Simulation summary

compound & symmetry & system & method & result \\
\hline
Cd2AsCl & P3m1 & (11-20) surface, 4.4 Å film & r²SCAN+D3(BJ) & EA 3.6 eV \\
lithium niobite (LiNbO2) & - & (11-20) face, 5.7 Å thin film & DFT (PBE) & EA 2.8 eV \\
Ag2As2S3TeSe2 & Cm, no. 8 & - & r2SCAN meta-GGA & harmonic mean of the directional hole effective masses 0.501 m0 \\
Mo3Se5S & - & ultrathin sheet & PET-MAD-S 1.6 (machine-learned potential) & formation enthalpy -0.8 eV atom⁻¹ \\
HfZrTi2Si4 & Pm, no. 6 & - & DFT (PBEsol) & near-Fermi-level density of states (DOS, window half-width ≈ 0.4 eV) 0.374 states/eV per atom \\
Pb2HfTiO6 & I4/m & - & SevenNet-l3i5 (machine-learned potential) & formation enthalpy -2.4 eV atom⁻¹ \\
MgAl3 & Cmmm, no. 65 & Zn substituting for Al (next to 8 Al and 4 Mg), 1-in-24 replacement & DFT (PBEsol) & substitution energy E_sub 0.1 eV \\
Au2Ag3Cu3 & P4mm, no. 99 & Pt substituting for Au (next to 4 Ag and 8 Cu), 1-in-8 replacement & DFT (PBEsol) & cell parameter a 3.933 Å; lattice constant c 7.610 Å; mean dopant–neighbour distance over the 12 closest atoms 2.702 Å; relative change in volume per atom -0.557 % \\